Calculated properties

formula	method	remark	hopping rate per path in the second easiest direction at 25 °C [s⁻¹]	hopping rate per path in the second easiest direction at 100 °C [s⁻¹]	hopping rate per path in the second easiest direction at 250 °C [s⁻¹]	hopping rate per path in the second easiest direction at 400 °C [s⁻¹]
Au adatom on α-Al$_{2}$O$_{3}$(0001)–OH with 15.3 bridging OH/nm², single-adatom limit	transition-state theory on HSE06//r²SCAN+rVV10 with r²SCAN+rVV10's prefactor	the same calculation in r2SCAN+rVV10 missed its lab check on barriers	530000	1.1e+07	3.8e+08	2.7e+09
a single Pb adatom on bare AlN(10-10)	transition-state theory on PBEsol with r²SCAN+rVV10's prefactor	the same calculation in r2SCAN+rVV10 missed its lab check on barriers; a lower route may have been missed; assumes that the spin changes freely along the path	1e-10	3.7e-06	0.58	440
Zr/Al(110) (single adatom)	transition-state theory on r²SCAN+rVV10	this method missed its lab check on barriers; the adatom is metastable, as it's lower once it enters or rearranges the surface	2.1e-26	1e-18	5.7e-10	4.1e-05
In/W(211) (single adatom)	transition-state theory on RPBE with PBEsol's prefactor	the same calculation in r2SCAN+rVV10 missed its lab check on barriers	0.00092	1.3	5000	490000
Si/Cu(110) (single adatom)	transition-state theory on PBEsol with r²SCAN+rVV10's prefactor	the same calculation in r2SCAN+rVV10 missed its lab check on barriers	9.4e-16	3.5e-10	0.00078	2.6
Re adatom on bare GaN(10-10)	transition-state theory on rev-vdW-DF2 with r²SCAN+rVV10's prefactor	the same calculation in r2SCAN+rVV10 missed its lab check on barriers; the adatom is metastable, as it's lower once it enters or rearranges the surface; assumes that the spin changes freely along the path	1.4e-31	1.3e-22	2e-12	9.2e-07
a single Ta adatom on Rh(110)	transition-state theory on RPBE with PBEsol's prefactor	the same calculation in r2SCAN+rVV10 missed its lab check on barriers; the adatom is metastable, as it's lower once it enters or rearranges the surface	1.6e-21	6.5e-15	2.2e-07	0.0034
Nb/Ru(10-10) (single adatom)	transition-state theory on r²SCAN+rVV10 with PBEsol's prefactor	this method missed its lab check on barriers; the slab's magnetism may be an artefact	2.2e-10	5.5e-06	0.55	330
Sb adatom on bare GaAs(110)	transition-state theory on HSE06//r²SCAN+rVV10 with r²SCAN+rVV10's prefactor	the same calculation in r2SCAN+rVV10 missed its lab check on barriers	7.6e-08	0.00067	21	6700
isolated In adatom on the clean p(2×2) buckled-dimer Si(100) surface	transition-state theory on r²SCAN+rVV10	this method missed its lab check on barriers; may depend on the cell and k-mesh	5.4e+06	7.4e+07	1.5e+09	7.8e+09
lone silver adatom on the bare (-111) facet of monoclinic-phase HfO$_{2}$	transition-state theory on rev-vdW-DF2 with r²SCAN+rVV10's prefactor	the same calculation in r2SCAN+rVV10 missed its lab check on barriers	8.5e+07	6.9e+08	7.6e+09	2.9e+10
Pt/Ir(110) (single adatom)	transition-state theory on r²SCAN+rVV10 with PBEsol's prefactor	this method missed its lab check on barriers; the program warned about an electronic state; the slab's magnetism may be an artefact	5.9e-13	4.8e-08	0.019	24